First-principles data

* gas-phase silylation reaction Si(CH$_{3}$)$_{4}$ + SiH$_{4}$ → CH$_{3}$Si(CH$_{3}$)$_{2}$SiH$_{3}$ + CH$_{4}$: r2SCAN-D4//ωB97X-D3(BJ) (remark: not checked against measurements) activation enthalpy at 298 K (from separated reactants, singlet path) 303.0 kJ/mol
* SiO$_{2}$(101) (α-cristobalite, 4.9 F/nm²), etch step (*O)2SiF2 + HF(g) + HF(g) → (*O)SiF3 + *OH + HF(g) (HF breaking the Si-O back bond, with a second HF as the proton's relay; once the site has reacted with 1 HF), 1.63 nm² slab model: HSE06-D3(BJ)//r2SCAN+rVV10 lowest unoccupied level of the slab (after the step, with any gaseous product gone, relative to vacuum) -1.99 eV
* dissociative electron ionisation of isolated Cr(CO)$_{6}$ (products: Cr(CO)$_{5}$, CO⁺, 2 e⁻): PBE0-D3(BJ)//ωB97X-D3(BJ) thermochemical threshold energy at 0 K 15.85 eV
* interstitial H at the metastable form of the coincidence interface of C54 TiSi2(001) with N-terminated wurtzite AlN(000-1), most stable interstitial site, one solute atom per 0.79 nm², matched at 4:9 surface cells, rotated by 0.1°, AlN strained by 2.5% and 1.9%, with a the shortest axis and c the longest: r²SCAN (remark: not checked against measurements; an idealized interface, with no sites tried inside the AlN; the clean interface may be only metastable) segregation energy from an interstitial site in bulk TiSi2 (negative if bound) -0.91 eV
* m-hafnium oxide, Hf-site Mg adjacent to interstitial H, charge 0, spin 1/2, about C1 symmetry, nucleus: Mg with 6 O at 2.04 to 2.31 Å and 1 H at 2.09 Å, part of the defect, 2.56 Å from the atom with the most spin: r2SCAN on HSE06 geometries (remark: this charge is never the stable one; the isotropic part lacks core polarization) isotropic ²⁵Mg hyperfine coupling a 1.75 MHz, axial ²⁵Mg hyperfine coupling b (A∥ = a + 2b) -0.21 MHz
* clean copper (111) surface, reaction Zr(NMe2)4 → Zr(NMe2)3* + NMe2* (Zr(NMe2)4 = tetrakis(dimethylamido)zirconium) at a full inhibitor layer of acetic acid (bound by AcOH → C2H3O2* + ½ H2; 6.7 per nm²), slab cell with a surface area of 1.48 nm²: rev-vdW-DF2//r2SCAN+rVV10 (remark: not checked against measurements; an unconfirmed saddle; the inhibitors move aside, over an unknown barrier) transition-state energy (relative to the separated reactants) 1.05 eV, activation barrier (from the adsorbed state) 1.53 eV, shift of the transition-state energy by the inhibitor (inhibited less uninhibited surface, each at its best site) 1.91 eV
* Co(acac)3/Al(C$_{2}$H$_{5}$)$_{3}$ thermal ALD process for CoAl on Al/Co-terminated CoAl(110), doses: 10 Pa for 2 s then 100 Pa for 10 s, with 5 s purges, acac: acetylacetonate: a mean-field microkinetic model on rev-vdW-DF2 (worse than guessing on published processes) (remark: this model missed its lab check; the model has no sink for the precursor's carbon, so any that stays limits growth; no growth of CoAl, with solid Al2O3 favoured; that may be false, as this functional puts deposition too far uphill; not yet steady) net Al growth per cycle (200 °C) 0.062 atoms/nm², net Co growth per cycle (200 °C) 0.00 atoms/nm², net Al growth per cycle (400 °C) 0.064 atoms/nm², net Co growth per cycle (400 °C) 0.00 atoms/nm²
* gaseous VCl3(NCO)⁻, triplet, anion of: trichloro(isocyanato)vanadium: ωB97X-D3(BJ) zero-point energy 0.459 eV, lowest harmonic wavenumber 33 cm-1, highest harmonic wavenumber 2334 cm-1
* low-density amorphous InGaZnO$_{4}$ (5.53 g/cm³), O atom (bonded to 2 In, 1 Ga and 1 Zn; 2.38 Å from the defect) at an O vacancy (charge +2; the missing O was bonded to 2 In and 1 Ga; nearest metals In at 2.1 Å, In at 2.5 Å, Ga at 2.6 Å, Ga at 3.2 Å and Zn at 3.6 Å): r²SCAN (remark: not checked against measurements; a learned potential made the glass; includes a lasting rearrangement of the glass; without the cell's charged background, about 0.2 eV higher per unit of positive charge; with the core hole its sign may differ) initial-state O 1s binding-energy shift (relative to its element's mean in the defect-free film) 0.90 eV, initial-state O 1s binding-energy shift (relative to the same atom without the defect) 0.57 eV
* amorphous In-Ga-Zn oxide (In:Ga:Zn = 2:1:1), O atom (bonded to 2 In and 2 Ga at 1.92 to 2.19 Å), defect-free, quenched sample 2: r²SCAN (remark: such values missed their lab check; a learned potential made the glass) quadrupole coupling C_Q of ¹⁷O -2.52 MHz, field-gradient asymmetry η 0.58
* gas-phase dissociative electron attachment e⁻ + Pd(allyl) → Pd⁻ + allyl: PBE0-D3(BJ)//ωB97X-D3(BJ) (remark: not checked against measurements) thermochemical threshold energy at 0 K 1.11 eV
* non-crystalline In-Zn oxide of metal composition In:Zn = 1:2, O atom (bonded to 2 In and 2 Zn; 3.21 Å from the defect) at an O vacancy (charge 0; the missing O was bonded to 4 In; nearest metals In at 1.7 Å, In at 1.8 Å, In at 2.5 Å, Zn at 2.9 Å and In at 2.9 Å): r²SCAN (remark: such values missed their lab check; a learned potential made the glass; includes a lasting rearrangement of the glass) quadrupole coupling C_Q of ¹⁷O 2.37 MHz, field-gradient asymmetry η 0.55
* bare Ru(0001), (cyclopentadienyl)tris(dimethylamido)hafnium adsorbed, 1.01 nm² cell, gas at 10 Pa: transition-state theory on rev-vdW-DF2//r2SCAN+rVV10 (remark: this method missed its lab check on desorption; crowded by its periodic images) log10 of the equilibrium fractional coverage by the intact molecule, ignoring reactions (250 °C) 0.0
* polar orthorhombic (Pca21) Hf0.5Zr0.5O2 with Ti on 6.25% of the cation sites, clamped to the polar phase's (001) plane at -1% biaxial strain, in its own lowest orientation, one quasi-random Hf15Zr15Ti2O64 cell: HSE06 on r2SCAN+rVV10 geometries (remark: not checked against measurements) energy relative to the polar Pca21 film 0.0 meV per formula unit
* the reaction MoI4* + SiH3* → MoI3* + SiH3I* on Si-terminated tetragonal MoSi2(112): harmonic transition-state theory on rev-vdW-DF2 (remark: this method missed its lab check on barriers; a lower path, on which other bonds change too, may exist; no saddle, as the path falls straight to the products; further bonds break past the saddle) log10 of the forward rate constant in s⁻¹ (200 °C, per site at unit coverages) 8.1, log10 of the forward rate constant in s⁻¹ (300 °C, per site at unit coverages) 8.6, log10 of the forward rate constant in s⁻¹ (400 °C, per site at unit coverages) 8.9, log10 of the backward rate constant in s⁻¹ (300 °C, per site at unit coverages) 2.8
* gaseous Hf(MeCp)(NEtMe)3: PBE0-D3(BJ) shortest Hf-C distance (centre to ligand) 2.528 Å, longest Hf-C distance (centre to ligand) 2.546 Å, shortest Hf-N distance (centre to ligand) 2.040 Å, longest Hf-N distance (centre to ligand) 2.055 Å, intrinsic atomic orbital charge on the central Hf 1.33 e, Bader charge on the central Hf 2.38 e